Calculated properties

| formula | space group | case | functional | remark | ground-state partial charge on phosphorus from Bader analysis [e] | change in P Bader charge relative to the perfect crystal [e] |
|---|---|---|---|---|---|---|
| cubic indium phosphide | F-43m | V<sub>P</sub> center, charge +1, atom: P with 4 In at 2.52 to 2.59 Å, 4.2 Å from the defect | r2SCAN | the vacancy's electrons may be shared out unevenly | -0.81 | 0.01 |